At the r²SCAN level, a dilute Sc solute in Ti8CN7 in Fm-3m shows a solution energy of Sc on the Ti site of -2.64 eV, a solution energy of Sc on the Ti site at saturation of 0.09 eV and a Sc_Ti defect relaxation volume ΔV_rel of 3.1 Å3.
According to r²SCAN, a dilute solid solution of scandium in Ti₄BN₂ in Cmcm has a solution energy of Sc on the Ti site of -0.29 eV, a solution energy of Sc on the Ti site at saturation of 0.44 eV and a Sc_Ti defect relaxation volume ΔV_rel of 4.0 Å3.